First-principles data

r2SCAN+rVV10 gives the etch step (*Si)SiBr3 + HBr(g) → *SiH + SiBr4(g) (HBr breaking the last Si-Si back bond) on Si(111), with one H on each top Si atom (1.15 nm² cell) a change in supercell dipole along the outward surface normal, from the pre-reaction surface to the post-reaction surface free of gaseous products of 0.18 e Å.